[SOGGA11] Pt3Pd13 in Amm2, neutral platinum on the palladium site (site 7 of 7), 32 atoms/cell: DOS near E_F (about ±0.4 eV) = 1.686 states/eV per atom
[optPBE-vdW] cobalt (Co) in P6/mmm, (0001) slab, slab thickness = 4.0 Å: DOS near E_F (about ±0.2 eV) = 1.498 states/eV per atom, spin polarization near the Fermi level = -74.40 %, largest local magnetic moment (spin contribution) = 1.828 μ_B
[HSE06] NiIn2Te4 in I-4, iodine-for-tellurium substitution, sublattice concentration 1/20: ΔE_sub = -5.94 eV
[PBEsol] ordered Ba1.5Ca0.5Pt3Cu in R3m: volume = 19.5 Å3/atom
[HSE06] ScNiC2 in P4/nmm (remark: doubtful: it includes the strain energy of another functional's geometry): formation energy = -0.34 eV atom⁻¹
[PBEsol] Sc2InN in Cmcm: min. optical phonon freq. at Γ (imag. as negative) = 55.20 cm⁻¹
[HSE06+D3(BJ)] Ta2Mo3S10 in Cm, sheet, 2 layers: DOS near E_F (about ±0.2 eV) = 0.224 states/eV per atom
[HSE06] Mn2FeCo5Ni12 in Pm (remark: doubtful: the run may have ended in a false, metastable or unconverged electronic or spin state): DOS near E_F (about ±0.4 eV) = 0.273 states/eV per atom, spin polarization near the Fermi level = -28.90 %
[HSE06] (1 0 0) Cs2VF4 surface in I4/mmm, slab thickness = 10.6 Å (remark: not the ground state): theoretical band gap = 1.75 eV
[r2SCAN] Ca2MgWN4 in Pmn2_1: volume = 15.4 Å3/atom
[r2SCAN] Hf2TiSiC4 in P3m1, niobium-for-titanium substitution, sublattice concentration 1/4: unit-cell parameter a = 3.398 angstrom, cell parameter along the c axis = 11.10 angstrom, average nearest-neighbor distance at the 4-coordinate dopant site = 2.049 angstrom, atomic volume change ΔΩ/Ω_0 = 0.411 %
[PBEsol] ordered Mg0.4Hg0.2Zn0.4Se in Cm, neutral zinc monovacancy (site 1 of 2), 30-atom supercell, referenced to the pure elements (remark: doubtful): ΔE_f = 3.40 eV
[rVV10] ordered Zr0.75Ti0.25Te2 in C2/m, neutral fluorine interstitial, 24 atoms/cell: DOS near E_F (about ±0.4 eV) = 0.372 states/eV per atom
[rev-vdW-DF2] ordered PbSn3Se3.5S0.5 in Cm: theoretical band gap = 0.50 eV
[LDA] CaCu2As2 in P4/nmm (remark: doubtful: it includes the strain energy of another functional's geometry): formation energy = -0.54 eV atom⁻¹
[PBEsol] TiTa2NbO8 in Pmm2: theoretical band gap = 0.00 eV